Computed values

With DFT-r2SCAN, we obtain for CrV2Te4 (C2/m) a density of states at the Fermi energy including spin-orbit interaction of 0.39 per eV per atom.

Calculations on ScHfFeCo (F-43m) with DFT-r2SCAN yield a bulk modulus of 124 GPa.

Calculations on Pd8Al2Si (C2/m) with DFT-r2SCAN yield a resistivity × MFP, worst axis of 20.1 ×10⁻¹⁶ Ω m².

Calculations on Ba2IrO4 (P4/mmm) with DFT-r2SCAN yield a net spin moment of 0.00 μB per atom.

With DFT-r2SCAN, we obtain for Pd5Cu2Au4 (C2/m) an interband contribution to ε_2 at 3 eV of 10 and an interband contribution to ε_2 at 5 eV of 5.0.

Calculations on Na2CaBiH (P4/mmm) with DFT-r2SCAN yield an atomic volume of 22.5 Å^3/atom.

With DFT-r2SCAN, we obtain for MgNiRh2C (P4/mmm) a G of 97.2 GPa, a Young's modulus (Y) of 253 GPa, a negative ratio of transverse to axial strain of 0.30, a theoretical density of 8.11 g cm⁻³, a bulk modulus B of 209 GPa and a universal anisotropy factor A_U of 0.30.

With DFT-r2SCAN, we obtain for Y2Al3Sn4 (Cmce) a resistivity × MFP, worst axis of 107 ×10⁻¹⁶ Ω m².

With DFT-r2SCAN, we obtain for Hf3ZrCo8 (R3m) a magnitude of m_s(Hf) with SOC of 0.28 μ_B, a magnitude of m_s(Zr) with SOC of 0.33 μ_B, a magnitude of m_s(Co) with SOC of 1.34 μ_B and a net spin magnetisation including spin-orbit coupling of 8.06 μB per formula unit.

With DFT-r2SCAN, we obtain for ErIrGe (Pnma) an elastic tensor component C44 of 91.3 GPa, an elastic tensor component C55 of 77.3 GPa and an elastic tensor component C66 of 77.6 GPa.

With DFT-r2SCAN, we obtain for SrYMnS4 (P-1) an atomic volume of 23.4 Å^3/atom.

With r2SCAN+rVV10, we obtain for Cu4GaTe5 (R3m) a band center ε_5s − E_F of occupied Te states of -11.52 eV, a Te 5p electron count per atom (filled states) of 4.5 and a band center ε_5p − E_F of occupied Te states of -3.08 eV.

Calculations on AgBi2S4 (Fd-3m) with r2SCAN+rVV10 yield a band center ε_3p − E_F of occupied S states of -2.40 eV.

With r2SCAN+rVV10, we obtain for Al2Sn2Se5 (C2/m) a conduction-band effective mass of 0.41 mₑ.

With DFT-r2SCAN, we obtain for Rh(Se2O5)(SeO4) (Cc) an electron effective mass at 3° from the c axis of 6.1 mₑ, an electron effective mass m_e* along the b direction of 9.0 mₑ and a conduction-band effective mass 3° off the bc-plane normal of 20 mₑ.

Calculations on Ba2Ge5N8 (Pmn21) with DFT-r2SCAN yield a N 2p electron count per atom (filled states) of 4.4 and an occupied N 2p band center relative to the valence band maximum of -2.86 eV.